First-principles data

CdCo₂O₃ (cadmium cobalt oxide) [C2/m], (001) biaxial strain, ε_∥ = +2%, ε_⊥ = 0 | PBE | mean distance to the nearest neighbour: 2.145 Å | shortest distance from Cd to its first shell of neighbours: 2.390 Å | longest distance from Cd to its first shell of neighbours: 2.414 Å